First-principles data

| Compound | Symmetry | System | Functional | Computed energy gap [eV] |
|---|---|---|---|---|
| TiNbMoZn | P4mm | -2% axial strain in the [001] direction | N12 | 0.0 |
| CdHgZn2S4 | Cm | - | evGW0@r2SCAN | 2.2 |
| HfSn2Se6 | C2/m | - | HSE06 | 0.8 |
| Ga5P4Sb | R3m | at 6 GPa | HISS+SOC | 0.5 |
| LaCeIr2Ga6 | Amm2 | (001)-plane biaxial strain: +2% | HSE06 | 0.0 |
| Cd2MgSeTe2 | Cm | - | HSE12s | 2.0 |
| CuHgAl4 | P4/mmm | - | LDA | 0.0 |
| Al5P3O3 | Pmm2 | - | GGA-PBEsol | 0.6 |